According to OFR2, In<sub>5</sub>AlN<sub>4</sub>Sb<sub>2</sub> (space group No. 156) has a calculated bandgap energy of 0.00 eV. At the r2SCAN+D3(BJ) level, 1T-hafnium disulfide (space group No. 164) (+2% [0001] uniaxial strain) shows an electron effective mass of 0.61 m_0. At the MS-B86bl level, RuCo2Ni2Si10 (space group R3m) shows a volume per atom of 13.2 Å³ per atom. At the PET-OMat-S (machine-learned potential) level, intermetallic Ag<sub>6</sub>CdAl (space group No. 123) shows a ΔE<sub>f</sub> of -0.06 eV per atom.